Simulation summary

Calculations on N_B in hexagonal BN (experimental lattice parameters, q = -1, S = 1/2, approximately Cs symmetry) with DFT-HSE06 (remark: a lower, rearranged state exists) yield a sum of B atomic spin populations of 0.15 electrons and a sum of N atomic spin populations of 0.85 electrons.